Computed values

compound; case; method; remark; initial-state adsorption energy ΔE_ads (negative if energetically favourable) [eV]; net energy change from isolated reactants to isolated products [eV]; energy change on going from infinitely separated reactants to surface-bound products, before any desorb [eV]; ΔE for desorption of the volatile product [eV]
α-cristobalite SiO2(101) surface with 4.9 single silanol groups/nm²; reaction O-H* + SiHMe(OEt)2 → O-SiHMe(OEt)* + EtOH (first ligand exchange), simulation cell of area 1.63 nm²; HSE06-D3(BJ)//r²SCAN+rVV10 with a CCSD(T) cluster correction; not checked against measurements; -1.07; -0.68; -1.11; 0.43